Simulation summary

Q: What does PBEsol+DMFT give for a (100)-oriented surface of ZrCo$_{2}$As$_{2}$ in P4/nmm (7.9 Å thick film)?
A: The largest long-lived d-shell local moment in the paramagnetic state is 0.313 Bohr magnetons, the largest unscreened (instantaneous) d-shell local moment is 1.437 Bohr magnetons and the quasiparticle mass enhancement factor m*/m$_{b}$ is 1.361.